Computed values

ZrNbMo₂Cr₄C₄ (I4mm, tetragonal), P = 2.5 GPa | r2SCAN+SOC | computed band gap: 0.0 eV
Ba₂SrFe₃O₉ (P3̄m1, trigonal) | HSE06 | computed band gap: 0.0 eV
CoPt7 (Fm-3m), +1% biaxial strain in the (001) plane | HISS | computed band gap: 0.0 eV
CsRb₂ReO₄ (I4̄, tetragonal) | HSE06 | computed band gap: 3.3 eV
ordered GaTe₀.₅S₀.₅ (P3m1, trigonal), P3m1 ordering, 33% unlike pairs | rev-vdW-DF2 | computed band gap: 0.0 eV
La2Zr2O7 (P21) | HSE06 | computed band gap: 5.5 eV
NiAgCu₂ (P2/m, monoclinic), -1% equibiaxial strain in (100) | SOGGA | computed band gap: 0.0 eV
CeFe2Ga3 (P6/mmm) | TM (remark: doubtful) | computed band gap: 0.0 eV
InAs (P6₃mc, hexagonal), cell parameters taken from InSb | HSE06 | computed band gap: 0.0 eV [experiment: unstrained InAs (zincblende, F-43m): band gap 0.35 eV (300 K)]
PbTe (P6₃mc, hexagonal) | LC-ωPBE (remark: doubtful) | computed band gap: 3.6 eV [experiment: PbTe (Fm-3m): band gap 0.29 eV (bulk)]
WTeO₆ (P6/mmm, hexagonal) | PBEsol (remark: doubtful: the gap is so narrow that the bands may be crossed or inverted) | computed band gap: 0.1 eV
RbPbCl₃ (R3̄, rhombohedral) | mBEEF | computed band gap: 4.1 eV
C8H2F4S4 (C2/m), at 4.5 GPa | HSEsol | computed band gap: 2.7 eV
TiNiZn₅ (P4/mmm, tetragonal) | WC | computed band gap: 0.0 eV
SrCaCo4C4 (I422), on the lattice of SrCaCo4N4 | HSE06 | computed band gap: 0.0 eV
La₂GaTe (Cmcm, orthorhombic) | HSE06 | computed band gap: 0.0 eV
In3Ga4AlAs8 (Pm), +2% biaxial strain in the (010) plane, other dimensions held | CAM-B3LYP | computed band gap: 2.6 eV
TiMoCo₆ (P4/mmm, tetragonal), P4/mmm ordering, 33% unlike pairs | GAM | computed band gap: 0.0 eV
B₆P₃AsSb₂ (P3m1, trigonal) | HSE06 | computed band gap: 0.8 eV
CsKSe (P4/nmm, tetragonal) | M08-HX | computed band gap: 4.4 eV
RuNiSi (P4/nmm), on the lattice of PtNiSi | TPSS | computed band gap: 0.0 eV
Co4CuSn5 (P4/mmm) | PBEsol | computed band gap: 0.0 eV
MoH3F3 (R3m), at 12 GPa | evGW0@r2SCAN | computed band gap: 5.5 eV
NiAs-type BeTe (P6₃/mmc, hexagonal), P = 20 GPa | WC | computed band gap: 0.0 eV [experiment: BeTe (F-43m) at ambient pressure: band gap 2.8 eV (indirect)]
VRu₇ (Fm3̄m, cubic) | HSE06 | computed band gap: 0.0 eV
Pb₃MoO₆ (C2/m, monoclinic) | TM | computed band gap: 1.0 eV
Ni₃Al (I4/mmm, tetragonal) | PBEsol+DMFT | computed band gap: 0.0 eV [experiment: Ni3Al (phase not stated): band gap 0 eV (metallic, no gap)]
WNi₈ (I4/mmm, tetragonal), uniaxially strained by -2.4% along [100] | N12 | computed band gap: 0.0 eV
LaCoAl₄ (Cmcm, orthorhombic) | PBEsol+DMFT | computed band gap: 0.0 eV
K₂SrBe₂F₈ (R3̄m, rhombohedral) | r2SCAN0 | computed band gap: 10.8 eV
PbBi2S4 (R-3m), -3% biaxial strain in the (0001) plane | DD-RSH-CAM | computed band gap: 1.4 eV
Lu₂ScO₂ (I4/mmm, tetragonal), cell parameters taken from Lu₂BiO₂ | PBEsol | computed band gap: 0.0 eV